Q: What does r²SCAN give for an O atom (bonded to 1 In, 1 Ga and 1 Zn; 2.49 Å from the defect) at an O vacancy (charge 0; the missing O was bonded to 1 In, 1 Ga and 1 Zn; nearest metals Zn at 1.7 Å, In at 1.7 Å, Ga at 2.8 Å, In at 3.1 Å and Ga at 3.3 Å) in low-density a-InGaZnO4 (ρ = 5.24 g/cm³) (remark: not checked against measurements; a learned potential made the glass; with the core hole its sign may differ)?
A: The initial-state O 1s binding-energy shift (relative to its element's mean in the defect-free film) is -0.30 eV and the initial-state O 1s binding-energy shift (relative to the same atom without the defect) is 0.16 eV.